Calculated properties

At the r²SCAN level, KAg3GaTa3O12 [R-3] shows an incompressibility of 199 GPa.